First-principles data

Nb-O bond breaking by F⁻(aq) in Nb2O5 modeled as a NbO(OH)2-ONbO(OH)2 cluster (3 additional explicit water molecules, 1 M etchant, pathway in which the metal first binds the incoming group) was studied in ωB97M-V/SMD//B3LYP-D4 (remark: this method missed its lab check; includes the metal's uptake of water; the metal may hold too few waters; forms with a further bridge, which can be much lower, were left out), where its Gibbs free energy of the reactant complex relative to the separated reactants at 25 °C equals -2.5 kJ/mol, its Gibbs free energy of the first transition state (Nb-F bond formation) relative to the separated reactants at 25 °C equals 9.7 kJ/mol, its ΔG(INT) relative to isolated reactants (bond unbroken, new metal-bound group other than H₂O, T = 25 °C) equals -38.1 kJ/mol, its Gibbs free energy change ΔG on going from the separated reactants to the second TS (Nb–O scission) at 25 °C equals 14.2 kJ/mol and its Gibbs free energy of the product complex relative to the separated reactants at 25 °C equals -6.7 kJ/mol. water-induced In–N bond scission in aqueous In(OH)F(H2O)-NHIn(OH)2(H2O) (a molecular model of InN) (hydrolyzed in pure water, 3 more waters included explicitly) was studied in LC-ωPBE-D3(BJ)/SMD//B3LYP-D4 (remark: this method missed its lab check; includes the metal's uptake of water; the metal may hold too few waters; forms with a further bridge, which can be much lower, were left out), where its Gibbs free energy of the reactant complex relative to the separated reactants at 25 °C equals -26.1 kJ/mol, its free energy barrier to In–N bond breaking measured from the isolated reactants at 25 °C equals 42.4 kJ/mol and its Gibbs free energy of the product complex relative to the separated reactants at 25 °C equals -43.3 kJ/mol. Within ωB97M-V/SMD//B3LYP-D4, hydrolytic cleavage of the silicon–carbon bond of the low-k organosilicate model compound Si(OH)3-CH3 by H3O⁺ in aqueous acid (3 more waters included explicitly, 1 mol dm⁻³ etchant, proceeds dissociatively) (remark: this method missed its lab check; probably too high, as the hydronium must stay beside the bond) is found to have a Gibbs free energy of the reactant complex relative to the separated reactants at 25 °C of 27.6 kJ/mol, a Gibbs energy of the first transition state relative to the separated reactants (Si-C breaks and H transfer, 25 °C) of 177.1 kJ/mol, a G_rel of the intermediate (bond cleaved without replacement, T = 25 °C, isolated reactants as zero) of 134.0 kJ/mol and a Gibbs free energy of the product complex relative to the separated reactants at 25 °C of -45.5 kJ/mol. the aqueous cleavage of the Ge-Si bond of Ge(OSiH3)(SiH3)2-SiH3 (a cluster model of SiGe under its native oxide) by water (3 further explicit waters, in pure water, direct path with no adduct) was studied in ωB97M-V/SMD//B3LYP-D4 (remark: this method missed its lab check), where its Gibbs free energy of the reactant complex relative to the separated reactants at 25 °C equals 21.7 kJ/mol, its Gibbs free energy of the transition state (Ge–O formation, Ge–Si cleavage and H transfer) relative to the separated reactants at 25 °C equals 165.1 kJ/mol and its Gibbs free energy of the product complex relative to the separated reactants at 25 °C equals 0.0 kJ/mol. Ge–H bond scission by OH⁻(aq) in the Ge(GeH3)3-H cluster model of germanium (3 extra explicit H2O, [etchant] = 1 M, direct route, no adduct) was studied in LC-ωPBE-D3(BJ)/SMD//B3LYP-D4 (remark: this method missed its lab check), where its Gibbs free energy of the reactant complex relative to the separated reactants at 25 °C equals 28.4 kJ/mol, its Gibbs energy with respect to the infinitely separated reactants of the intermediate with the bond cleaved and a new group attached to the centre at 25 °C equals 124.4 kJ/mol, its ΔG of TS2 vs. separated reactants (H transfer, 25 °C) equals 132.9 kJ/mol and its Gibbs free energy of the product complex relative to the separated reactants at 25 °C equals 25.9 kJ/mol. Within LC-ωPBE-D3(BJ)/SMD//B3LYP-D4, the reaction in which H2O2 in water oxidizes the silicon–germanium bond of the SiGe model cluster SiHF2-GeH3 (stepwise oxidation mechanism, 3 additional explicit waters, etchant concentration 1 mol/L) (remark: this method missed its lab check) is found to have a Gibbs free energy of the reactant complex relative to the separated reactants at 25 °C of 30.6 kJ/mol, a Gibbs energy of activation for TS1 measured from the separated reactants (Si-O formation and H transfer, 25 °C) of 33.5 kJ/mol, a Gibbs free energy of the intermediate (adduct) relative to the separated reactants at 25 °C of 33.3 kJ/mol, a free energy of the second transition state (formation of the Ge-O bond, cleavage of the Si-Ge and O-O bonds and hydrogen transfer) with respect to the isolated reactants at 25 °C of 78.1 kJ/mol and a Gibbs free energy of the product complex relative to the separated reactants at 25 °C of -443.6 kJ/mol. the Si–H hydrolysis step for Si(SiH3)3-H in water, facilitated by NH3 (silicon cluster model) (associative pathway, 3 additional explicit waters, etchant concentration 1 mol/L) was studied in LC-ωPBE-D3(BJ)/SMD//B3LYP-D4 (remark: this method missed its lab check), where its Gibbs free energy of the reactant complex relative to the separated reactants at 25 °C equals 28.0 kJ/mol, its Gibbs energy of activation for TS1 measured from the separated reactants (Si-O formation and H transfer, 25 °C) equals 83.3 kJ/mol, its Gibbs free energy of the intermediate (adduct) relative to the separated reactants at 25 °C equals 75.3 kJ/mol, its ΔG‡ of TS2 measured from the separated reactants at 25 °C (Si–H scission and 2 H transfers) equals 105.1 kJ/mol and its Gibbs free energy of the product complex relative to the separated reactants at 25 °C equals -18.2 kJ/mol. the aqueous cleavage of the Si-H bond of SiH-H on an edge of a ten-atom cage cut from silicon and capped with H, as on a (100) face (a cluster model of silicon) by water (pure water, 3 explicit water molecules added, direct reaction, no adduct formed) was studied in ωB97M-V/C-PCM//B3LYP-D4 (remark: this method missed its lab check), where its Gibbs free energy of the reactant complex relative to the separated reactants at 25 °C equals 29.8 kJ/mol, its ΔG(separated reactants → TS) at 25 °C for Si–H rupture accompanied by Si–O formation and 4 H transfers equals 144.4 kJ/mol and its Gibbs free energy of the product complex relative to the separated reactants at 25 °C equals -29.6 kJ/mol.